Computed values

According to hybrid DFT (HSE06), the Al_Ti defect in anatase O₂Ti (N↑ − N↓ equivalent to 2 μB at q = +1 and 1 μB at q = 0) (remark: the same atoms are lower as another defect; such energies were too low in their lab check) has a photon energy of vertical emission on electron capture at charge +1, if radiative of 1.66 eV.

According to hybrid DFT (HSE06), the C_O defect in alpha-Al₂O₃ (R3̄c) (N↑ − N↓ equivalent to 1 μB at q = +3 and 0 μB at q = +2) (remark: it has rearranged away from the named sites; such energies were too low in their lab check) has a photon energy of vertical emission on electron capture at charge +3, if radiative of 4.07 eV, a vertical electron photoionization energy of the defect in charge state +2 of 7.50 eV, a vertical PL energy, valence band hole captured by the defect at q = +2 of 0.62 eV and an optical ionization energy (vertical) for hole detrapping from charge +3 of 4.05 eV.

According to DD-r2SCAN, the v_O-C_O complex in monoclinic HfO₂ (at O sites with 4 Hf neighbors (average 2.20 Å) and 3 Hf neighbors (average 2.08 Å), spin moment 0 μB in the +2 charge state and 1 μB in the +1 charge state, with the +2 charge state in a metastable structure) (remark: one charge is never the lowest (negative U); a lower electronic state was found; such values missed their lab check) has a photon energy of vertical emission on electron capture at charge +2, if radiative of 0.97 eV and a vertical electron photoionization energy of the defect in charge state +1 of 5.93 eV.

At the DD-r2SCAN level, the N_Si-C_Si complex in c-Si (N↑ − N↓ equivalent to 1 μB at q = 0 and 0 μB at q = -1) (remark: such values missed their lab check) shows a photon energy of vertical emission on electron capture at charge 0, if radiative of 0.45 eV, a vertical electron photoionization energy of the defect in charge state -1 of 0.68 eV, a vertical PL energy, valence band hole captured by the defect at q = -1 of 0.47 eV and an optical ionization energy (vertical) for hole detrapping from charge 0 of 0.69 eV.